(Ca, Zr)-codoped w-GaN with Ca on 8.33% and Zr on 8.33% of cation sites ((0001) film, +2% biaxial strain, one Ga40Ca4Zr4N48 SQS) was studied in r2SCAN (remark: not checked against measurements), where its static permittivity perpendicular to c (at fixed strain) equals 11.33 and its static permittivity along c (at fixed strain) equals 13.28.
Within r2SCAN, In-doped wurtzite AlN with In on 16.7% of cation sites ((0001) film, 0% biaxial strain, one Al40In8N48 SQS) (remark: not checked against measurements) is found to have a static permittivity perpendicular to c (at fixed strain) of 8.43 and a static permittivity along c (at fixed strain) of 9.82.
(In, Y)-codoped w-AlN with In on 4.17% and Y on 4.17% of cation sites (zero pressure, one Al44In2Y2N48 SQS) was studied in PBEsol, where its static permittivity perpendicular to c (at fixed strain) equals 8.79 and its static permittivity along c (at fixed strain) equals 10.49.
Within HSE06, wurtzite Al0.67Sc0.33N with Zn on 2.08% of the cation sites and O on 2.08% of the anion sites (stress-free, one quasi-random Al31Sc16ZnN47O cell) is found to have a static permittivity perpendicular to c (at fixed strain) of 9.23 and a static permittivity along c (at fixed strain) of 13.75.
Within r2SCAN, wurtzite AlN with B on 4.17% of the cation sites ((0001) film at -1% biaxial strain, one quasi-random Al46B2N48 cell) (remark: not checked against measurements) is found to have a static permittivity perpendicular to c (at fixed strain) of 7.82 and a static permittivity along c (at fixed strain) of 9.20.
Within LDA, La-doped wurtzite AlN with La on 8.33% of cation sites ((0001) film, -3% biaxial strain, one Al44La4N48 SQS) (remark: not checked against measurements) is found to have a static permittivity perpendicular to c (at fixed strain) of 9.59 and a static permittivity along c (at fixed strain) of 11.49.
Within r2SCAN+rVV10, wurtzite ZnO with Mg on 16.7% of the cation sites ((0001) film at +1% biaxial strain, one quasi-random Zn40Mg8O48 cell) (remark: not checked against measurements) is found to have a static permittivity perpendicular to c (at fixed strain) of 8.07 and a static permittivity along c (at fixed strain) of 9.09.
(Zn, Ti)-codoped w-AlN with Zn on 8.33% and Ti on 8.33% of cation sites ((0001) film, -2% biaxial strain, one Al40Zn4Ti4N48 SQS) was studied in PBEsol (remark: not checked against measurements), where its static permittivity perpendicular to c (at fixed strain) equals 9.05 and its static permittivity along c (at fixed strain) equals 11.47.
Within PBEsol, In-doped wurtzite Al0.75Sc0.25N with In on 4.17% of cation sites (zero pressure, one Al34Sc12In2N48 SQS) is found to have a static permittivity perpendicular to c (at fixed strain) of 9.75 and a static permittivity along c (at fixed strain) of 12.78.
Within r2SCAN, wurtzite GaN with In on 16.7% of the cation sites ((0001) film at -1% biaxial strain, one quasi-random Ga40In8N48 cell) (remark: not checked against measurements) is found to have a static permittivity perpendicular to c (at fixed strain) of 9.88 and a static permittivity along c (at fixed strain) of 11.16.
Within PBEsol, Sc-doped wurtzite GaN with Sc on 16.7% of cation sites ((0001) film, -1% biaxial strain, one Ga40Sc8N48 SQS) (remark: not checked against measurements) is found to have a static permittivity perpendicular to c (at fixed strain) of 10.48 and a static permittivity along c (at fixed strain) of 12.03.
Within LDA, wurtzite AlN with Ca on 16.7% of the cation sites and Zr on 16.7% of the cation sites ((0001) film at 0% biaxial strain, one quasi-random Al32Ca8Zr8N48 cell) (remark: not checked against measurements) is found to have a static permittivity perpendicular to c (at fixed strain) of 10.67 and a static permittivity along c (at fixed strain) of 13.76.